Computed values

Hf₃Ta₄C₇ (space group R3̄m)
functional: PBEsol
C33: 550.1 GPa
C44: 245.0 GPa
polycrystalline Poisson's ratio ν (Hill average): 0.210

Sb4Te3SeBr4 (space group P3m1)
functional: LDA
C33: 36.55 GPa
C44: 16.34 GPa
frequency of the highest optical mode at Γ in the computed cell: 200.6 cm⁻¹
mixing energy relative to SbTeBr and SbSeBr in the P3m1 structure: 3.571 meV atom⁻¹
polycrystalline Poisson's ratio ν (Hill average): 0.263

Sc₄GaAlN₂ (space group P6̄m2)
functional: PBEsol
C33: 227.5 GPa
C44: 75.68 GPa
polycrystalline Poisson's ratio ν (Hill average): 0.216
speed of sound (longitudinal, polycrystalline): 7.373 km/s
transverse elastic wave velocity in the polycrystal: 4.436 km/s
ΘD (elastic): 584.4 K

V₄Fe₄Ir₅ (space group I4/m)
functional: PBEsol
C33: 410.3 GPa
C44: 192.2 GPa
polycrystalline Poisson's ratio ν (Hill average): 0.284
speed of sound (longitudinal, polycrystalline): 5.926 km/s
transverse elastic wave velocity in the polycrystal: 3.257 km/s
ΘD (elastic): 465.3 K

Al3B3As4Sb2 (space group P3m1)
functional: r2SCAN
C33: 209.5 GPa
C44: 48.65 GPa
polycrystalline Poisson's ratio ν (Hill average): 0.231
empirically predicted hardness HV: 8.283 GPa

Ru5GeSi4 (space group P4/mmm)
functional: PBEsol
C33: 498.3 GPa
C44: 82.83 GPa
polycrystalline Poisson's ratio ν (Hill average): 0.317
speed of sound (longitudinal, polycrystalline): 6.789 km/s
transverse elastic wave velocity in the polycrystal: 3.516 km/s
ΘD (elastic): 503.6 K

HfTe (space group P4/nmm)
functional: rVV10
C33: 42.56 GPa
C44: 23.25 GPa
polycrystalline Poisson's ratio ν (Hill average): 0.248

Ta₄NbW₁₁ (space group P4̄m2)
functional: PBEsol
C33: 466.0 GPa
C44: 104.4 GPa
polycrystalline Poisson's ratio ν (Hill average): 0.319

HfMo2N3 (space group P6322)
functional: PBEsol
C33: 778.0 GPa
C44: 236.7 GPa
polycrystalline Poisson's ratio ν (Hill average): 0.268
speed of sound (longitudinal, polycrystalline): 7.252 km/s
transverse elastic wave velocity in the polycrystal: 4.081 km/s
ΘD (elastic): 619.6 K

YTaAl (space group P4/nmm)
functional: PBEsol
C33: 140.3 GPa
C44: 42.70 GPa
polycrystalline Poisson's ratio ν (Hill average): 0.355

ZrPt₆Ag (space group P4/mmm)
functional: PBEsol
C33: 325.9 GPa
C44: 106.3 GPa
polycrystalline Poisson's ratio ν (Hill average): 0.339

PtPdAgGa (space group P4mm)
functional: PBEsol
C33: 211.8 GPa
C44: 73.30 GPa
polycrystalline Poisson's ratio ν (Hill average): 0.356

Y₆RuSb₂ (space group P6̄2m)
functional: PBEsol
C33: 98.49 GPa
C44: 48.87 GPa
polycrystalline Poisson's ratio ν (Hill average): 0.269
speed of sound (longitudinal, polycrystalline): 4.359 km/s
transverse elastic wave velocity in the polycrystal: 2.450 km/s
ΘD (elastic): 273.4 K

CsScCdBr₆ (space group P312)
functional: PBEsol
C33: 14.30 GPa
C44: 5.08 GPa
polycrystalline Poisson's ratio ν (Hill average): 0.340
speed of sound (longitudinal, polycrystalline): 2.322 km/s
transverse elastic wave velocity in the polycrystal: 1.143 km/s
ΘD (elastic): 113.8 K

Nb₂Rh (space group I4/mcm)
functional: PBEsol
C33: 374.5 GPa
C44: 67.27 GPa
polycrystalline Poisson's ratio ν (Hill average): 0.361
speed of sound (longitudinal, polycrystalline): 5.678 km/s
transverse elastic wave velocity in the polycrystal: 2.645 km/s
ΘD (elastic): 346.8 K

NiCu₃Al₂ (space group P3m1)
functional: PBEsol
C33: 249.9 GPa
C44: 45.01 GPa
polycrystalline Poisson's ratio ν (Hill average): 0.363

Ti₄GaAlN₂ (space group P6̄m2)
functional: PBEsol
C33: 303.5 GPa
C44: 133.6 GPa
polycrystalline Poisson's ratio ν (Hill average): 0.208
speed of sound (longitudinal, polycrystalline): 8.038 km/s
transverse elastic wave velocity in the polycrystal: 4.880 km/s
ΘD (elastic): 686.9 K

YAu4Zn3 (space group R-3m)
functional: PBEsol
C33: 122.6 GPa
C44: 27.82 GPa
polycrystalline Poisson's ratio ν (Hill average): 0.379
speed of sound (longitudinal, polycrystalline): 3.489 km/s
transverse elastic wave velocity in the polycrystal: 1.543 km/s
ΘD (elastic): 199.6 K

Tl2ZnSnSe4 (space group I-42m)
functional: PBEsol
C33: 79.20 GPa
C44: 13.80 GPa
polycrystalline Poisson's ratio ν (Hill average): 0.289
speed of sound (longitudinal, polycrystalline): 2.672 km/s
transverse elastic wave velocity in the polycrystal: 1.455 km/s
ΘD (elastic): 162.9 K

Rh₂Pt₃ (space group I4/mmm)
functional: PBEsol
C33: 404.9 GPa
C44: 134.8 GPa
polycrystalline Poisson's ratio ν (Hill average): 0.326
speed of sound (longitudinal, polycrystalline): 4.940 km/s
transverse elastic wave velocity in the polycrystal: 2.509 km/s
ΘD (elastic): 344.0 K

In₂Ga₂S₃Se₃ (space group R3)
functional: PBEsol
C33: 107.7 GPa
C44: 11.61 GPa
polycrystalline Poisson's ratio ν (Hill average): 0.385

RbNa₂Au₃Sb₂ (space group R3̄m)
functional: SOGGA11
C33: 39.72 GPa
C44: 18.06 GPa
frequency of the highest optical mode at Γ in the computed cell: 194.9 cm⁻¹
polycrystalline Poisson's ratio ν (Hill average): 0.238
speed of sound (longitudinal, polycrystalline): 2.468 km/s
transverse elastic wave velocity in the polycrystal: 1.446 km/s

CaAg₂In (space group P6₃/mmc)
functional: PBEsol
C33: 95.73 GPa
C44: 22.55 GPa
polycrystalline Poisson's ratio ν (Hill average): 0.317
speed of sound (longitudinal, polycrystalline): 3.774 km/s
transverse elastic wave velocity in the polycrystal: 1.952 km/s
ΘD (elastic): 232.3 K

NiCu₂Al (space group P4/mmm)
functional: HSE03
C33: 199.8 GPa
C44: 82.33 GPa
polycrystalline Poisson's ratio ν (Hill average): 0.330